## Fe2NiIr in Pmmm
r2SCAN results
interband part of Im ε(ω) at a photon energy of 3 eV: 21
interband part of Im ε(ω) at a photon energy of 5 eV: 5.9

## ScZrMnNi3 in No. 160
r2SCAN results
interband part of Im ε(ω) at a photon energy of 3 eV: 17
interband part of Im ε(ω) at a photon energy of 5 eV: 8.0

## Ba2In6Ga3 in No. 189
r2SCAN results
interband part of Im ε(ω) at a photon energy of 3 eV: 17
interband part of Im ε(ω) at a photon energy of 5 eV: 3.3

## TaWMoMn in No. 216
r2SCAN results
interband part of Im ε(ω) at a photon energy of 3 eV: 28
interband part of Im ε(ω) at a photon energy of 5 eV: 17

## HfCu4Zn5 in P4/mmm
r2SCAN results
interband part of Im ε(ω) at a photon energy of 3 eV: 10
interband part of Im ε(ω) at a photon energy of 5 eV: 6.4

## TiPdPtZn in No. 216
r2SCAN results
interband part of Im ε(ω) at a photon energy of 3 eV: 14
interband part of Im ε(ω) at a photon energy of 5 eV: 9.1

## Sc12Cu6Sn in No. 204
r2SCAN results
interband part of Im ε(ω) at a photon energy of 3 eV: 6.3
interband part of Im ε(ω) at a photon energy of 5 eV: 8.3

## YPdZnSi2 in I-4m2
r2SCAN results
interband part of Im ε(ω) at a photon energy of 0.5 eV: 0.82
interband part of Im ε(ω) at a photon energy of 0.75 eV: 13
interband part of Im ε(ω) at a photon energy of 1 eV: 43
interband part of Im ε(ω) at a photon energy of 1.25 eV: 24
interband part of Im ε(ω) at a photon energy of 1.5 eV: 19
interband part of Im ε(ω) at a photon energy of 2 eV: 20

## YRh2Ge2 in No. 129
r2SCAN results
interband part of Im ε(ω) at a photon energy of 3 eV: 9.1
interband part of Im ε(ω) at a photon energy of 5 eV: 7.2

## LaAgAuSi2 in No. 119
r2SCAN results
interband part of Im ε(ω) at a photon energy of 3 eV: 15
interband part of Im ε(ω) at a photon energy of 5 eV: 8.8

## SrAuIn2 in P21/m
r2SCAN results
interband part of Im ε(ω) at a photon energy of 3 eV: 11
interband part of Im ε(ω) at a photon energy of 5 eV: 4.1

## Hf2IrPd in No. 225
r2SCAN results
interband part of Im ε(ω) at a photon energy of 0.5 eV: 60
interband part of Im ε(ω) at a photon energy of 0.75 eV: 51
interband part of Im ε(ω) at a photon energy of 1 eV: 45
interband part of Im ε(ω) at a photon energy of 1.25 eV: 21
interband part of Im ε(ω) at a photon energy of 1.5 eV: 15
interband part of Im ε(ω) at a photon energy of 2 eV: 7.6

## LaPd2Bi in No. 194
r2SCAN results
interband part of Im ε(ω) at a photon energy of 0.5 eV: 67
interband part of Im ε(ω) at a photon energy of 0.75 eV: 53
interband part of Im ε(ω) at a photon energy of 1 eV: 23
interband part of Im ε(ω) at a photon energy of 1.25 eV: 12
interband part of Im ε(ω) at a photon energy of 1.5 eV: 12
interband part of Im ε(ω) at a photon energy of 2 eV: 5.7

## CaBe2Ge2-type LaNi2As2
r2SCAN results
interband part of Im ε(ω) at a photon energy of 0.5 eV: 64
interband part of Im ε(ω) at a photon energy of 0.75 eV: 46
interband part of Im ε(ω) at a photon energy of 1 eV: 24
interband part of Im ε(ω) at a photon energy of 1.25 eV: 19
interband part of Im ε(ω) at a photon energy of 1.5 eV: 16
interband part of Im ε(ω) at a photon energy of 2 eV: 14

## Ta6NbRu5 in No. 71
r2SCAN results
interband part of Im ε(ω) at a photon energy of 0.5 eV: 86
interband part of Im ε(ω) at a photon energy of 0.75 eV: 50
interband part of Im ε(ω) at a photon energy of 1 eV: 34
interband part of Im ε(ω) at a photon energy of 1.25 eV: 31
interband part of Im ε(ω) at a photon energy of 1.5 eV: 33
interband part of Im ε(ω) at a photon energy of 2 eV: 30

## Mo2Rh5Pt in No. 38
r2SCAN results
interband part of Im ε(ω) at a photon energy of 3 eV: 33
interband part of Im ε(ω) at a photon energy of 5 eV: 8.2

## Ta2IrGa3 in No. 194
r2SCAN results
interband part of Im ε(ω) at a photon energy of 3 eV: 18
interband part of Im ε(ω) at a photon energy of 5 eV: 14

## Sn3P4 in No. 12
r2SCAN results
interband part of Im ε(ω) at a photon energy of 0.5 eV: 19
interband part of Im ε(ω) at a photon energy of 0.75 eV: 16
interband part of Im ε(ω) at a photon energy of 1 eV: 16
interband part of Im ε(ω) at a photon energy of 1.25 eV: 13
interband part of Im ε(ω) at a photon energy of 1.5 eV: 17
interband part of Im ε(ω) at a photon energy of 2 eV: 21

## La2Ni4PtGe3 in No. 115
r2SCAN results
interband part of Im ε(ω) at a photon energy of 3 eV: 9.6
interband part of Im ε(ω) at a photon energy of 5 eV: 8.0

## LaY2Pd2Al7 in No. 166
r2SCAN results
interband part of Im ε(ω) at a photon energy of 0.5 eV: 65
interband part of Im ε(ω) at a photon energy of 0.75 eV: 39
interband part of Im ε(ω) at a photon energy of 1 eV: 29
interband part of Im ε(ω) at a photon energy of 1.25 eV: 17
interband part of Im ε(ω) at a photon energy of 1.5 eV: 17
interband part of Im ε(ω) at a photon energy of 2 eV: 22

## Sr3Ir2Ge4 in No. 12
r2SCAN results
interband part of Im ε(ω) at a photon energy of 0.5 eV: 47
interband part of Im ε(ω) at a photon energy of 0.75 eV: 27
interband part of Im ε(ω) at a photon energy of 1 eV: 14
interband part of Im ε(ω) at a photon energy of 1.25 eV: 9.9
interband part of Im ε(ω) at a photon energy of 1.5 eV: 8.3
interband part of Im ε(ω) at a photon energy of 2 eV: 10

## Ca3Ni7In2 in No. 166
r2SCAN results
interband part of Im ε(ω) at a photon energy of 0.5 eV: 99
interband part of Im ε(ω) at a photon energy of 0.75 eV: 55
interband part of Im ε(ω) at a photon energy of 1 eV: 42
interband part of Im ε(ω) at a photon energy of 1.25 eV: 27
interband part of Im ε(ω) at a photon energy of 1.5 eV: 21
interband part of Im ε(ω) at a photon energy of 2 eV: 14

## Ba2Pt4Zn5 in No. 69
r2SCAN results
interband part of Im ε(ω) at a photon energy of 3 eV: 8.9
interband part of Im ε(ω) at a photon energy of 5 eV: 4.9

## Hf2Co3Si4 in No. 64
r2SCAN results
interband part of Im ε(ω) at a photon energy of 3 eV: 13
interband part of Im ε(ω) at a photon energy of 5 eV: 12

## Ta2WZn in P4/mmm
r2SCAN results
interband part of Im ε(ω) at a photon energy of 3 eV: 21
interband part of Im ε(ω) at a photon energy of 5 eV: 13

## D024 ZrPt3
r2SCAN results
interband part of Im ε(ω) at a photon energy of 0.5 eV: 12
interband part of Im ε(ω) at a photon energy of 0.75 eV: 18
interband part of Im ε(ω) at a photon energy of 1 eV: 21
interband part of Im ε(ω) at a photon energy of 1.25 eV: 29
interband part of Im ε(ω) at a photon energy of 1.5 eV: 30
interband part of Im ε(ω) at a photon energy of 2 eV: 30

## HfZrO in No. 14
r2SCAN results
interband part of Im ε(ω) at a photon energy of 0.5 eV: 42
interband part of Im ε(ω) at a photon energy of 0.75 eV: 30
interband part of Im ε(ω) at a photon energy of 1 eV: 25
interband part of Im ε(ω) at a photon energy of 1.25 eV: 19
interband part of Im ε(ω) at a photon energy of 1.5 eV: 17
interband part of Im ε(ω) at a photon energy of 2 eV: 15

## Y2Ru3Al in No. 166
r2SCAN results
interband part of Im ε(ω) at a photon energy of 0.5 eV: 73
interband part of Im ε(ω) at a photon energy of 0.75 eV: 66
interband part of Im ε(ω) at a photon energy of 1 eV: 48
interband part of Im ε(ω) at a photon energy of 1.25 eV: 41
interband part of Im ε(ω) at a photon energy of 1.5 eV: 31
interband part of Im ε(ω) at a photon energy of 2 eV: 22

## Y8CSe3S4 in No. 166
r2SCAN results
interband part of Im ε(ω) at a photon energy of 3 eV: 2.8
interband part of Im ε(ω) at a photon energy of 5 eV: 5.5

## PdPtAgSn in No. 216
r2SCAN results
interband part of Im ε(ω) at a photon energy of 3 eV: 5.9
interband part of Im ε(ω) at a photon energy of 5 eV: 6.1

## Y3Au8Al3 in C2/m
r2SCAN results
interband part of Im ε(ω) at a photon energy of 3 eV: 8.3
interband part of Im ε(ω) at a photon energy of 5 eV: 7.6

## Cr2Ni9Al in No. 123
r2SCAN results
interband part of Im ε(ω) at a photon energy of 0.5 eV: 84
interband part of Im ε(ω) at a photon energy of 0.75 eV: 59
interband part of Im ε(ω) at a photon energy of 1 eV: 48
interband part of Im ε(ω) at a photon energy of 1.25 eV: 46
interband part of Im ε(ω) at a photon energy of 1.5 eV: 50
interband part of Im ε(ω) at a photon energy of 2 eV: 33